Simulation summary

Crystal  Symmetry  System  Theory  Remark  top zone-centre optical mode [cm-1]
RbHS  P21/m  -0.75% biaxial strain in the (010) plane  DFT (PBEsol)  without LO-TO splitting  2564
TlLiNa$_{2}$I$_{4}$  Cmmm  +1% biaxial strain in the (010) plane, other dimensions held  DFT-LDA  without LO-TO splitting  204
CuPt-ordered InAlP2  R3m  at 6 GPa  DFT (PBEsol)  without LO-TO splitting  455
GaGeIO$_{6}$  P312  on the lattice of GaPbIO6  r2SCAN meta-GGA  without LO-TO splitting  649
Zn$_{3}$PI$_{3}$  Pm  -1.2% uniaxial strain along [100]  r2SCAN meta-GGA  without LO-TO splitting  381
HgLaTlBr$_{6}$  P312  at 1 GPa  DFT (PBEsol)  without LO-TO splitting  165
RbK3S2  P-4m2  on the lattice of CsK3S2  HSE06 hybrid DFT  without LO-TO splitting  177
NaAuZn2Sn  I4mm  on the lattice of SrAuZn2Sn  HSE06 hybrid DFT  without LO-TO splitting  154
Sc$_{2}$Y$_{2}$Se$_{3}$S  Pm  -1% biaxial strain in the (001) plane  r2SCAN meta-GGA  without LO-TO splitting  328
GaInCaTe$_{2}$S$_{2}$  P1  -  PET-MAD-S 1.6 (machine-learned potential)  without LO-TO splitting  343
PdPtSe$_{4}$  C2/m  +1.5% biaxial strain in the (100) plane, other dimensions held  r²SCAN+D3(BJ)  without LO-TO splitting  228
CdHg2STe2  P3m1  -  PET-OMat-S (machine-learned potential)  without LO-TO splitting  222